Computed values

DFT-r2SCAN predicts that a vacancy of N next to interstitial H in wurtzite AlN in P63mc (charge 0, atom: N with 4 Al at 1.86 to 1.90 Å, 2.3 Å from the defect) has a ground-state q_Bader(N) of -2.38 e and a Δq_Bader(N) relative to the pristine bulk of 0.02 e.